DFT results

At the DFT (r2SCAN) level, Ga on Al's site next to La on Al's site in alpha-Al2O3 (R-3c) (charge 0) shows a QTAIM charge of a single O atom 1.1 Å away from the defect centre of -1.51 e, a QTAIM charge of a single O atom 2.0 Å away from the defect centre of -1.59 e, a QTAIM charge of a single O atom 2.1 Å away from the defect centre of -1.63 e, a QTAIM charge of a single Al atom 2.3 Å away from the defect centre of 2.53 e, a QTAIM charge of a single O atom 2.4 Å away from the defect centre of -1.57 e and a QTAIM charge of a single O atom 2.8 Å away from the defect centre of -1.61 e.